| compound | system | functional | remark | ¹¹⁵In NQCC (C_Q) [MHz] | asymmetry parameter of the nuclear quadrupole interaction |
|---|---|---|---|---|---|
| amorphous InGaZnO4 of low density (4.75 g/cm³) | In atom (bonded to 5 O; to 6 O without the defect; 2.42 Å from the defect) at an O vacancy (charge +2; the missing O was bonded to 2 In and 1 Zn; nearest metals In at 2.2 Å, Zn at 2.3 Å, In at 2.4 Å, Ga at 3.2 Å and In at 3.5 Å) | r2SCAN | such values missed their lab check, which had only other elements; a learned potential made the glass; includes a lasting rearrangement of the glass; the sign means little, as η is near 1 | -157 | 0.91 |